Crystal, Symmetry, Case, Method, Remark, net spin magnetic moment per cell [μ_B], Largest atomic spin magnetic moment [μ_B]
CdIn2O4, I4_1/amd, "substitutional P on the O site, 1 out of 16", HSEsol, doubtful, 1.004, 0.323